{"compound": "a-GaZnO (Ga:Zn = 1:1)", "system": "O atom (bonded to 2 Ga and 1 Zn; 3.18 Å from the defect) at an O vacancy holding one H (charge +1; as H on metal; the missing O was bonded to 1 Ga and 2 Zn; nearest metals Zn at 2.0 Å, Ga at 2.1 Å, Zn at 2.3 Å, Ga at 2.9 Å and Ga at 3.2 Å)", "method": "LAK on r²SCAN geometries", "remark": "such values missed their lab check; a learned potential made the glass", "oxygen-17 quadrupolar coupling C_Q [MHz]": -3.47}